| crystal | space group | method | result |
|---|---|---|---|
| Rh₂Se₃O₉ | No. 176 | r²SCAN | formation energy -0.78 eV/atom |
| SnAs | I4mm | r2SCAN+rVV10 | states at the Fermi level per eV per atom of its element (Sn 5s) 0.11; states at the Fermi level per eV per atom of its element (Sn 5p) 0.18; states at the Fermi level per eV per atom of its element (As 4s) 0.028; states at the Fermi level per eV per atom of its element (As 4p) 0.18 |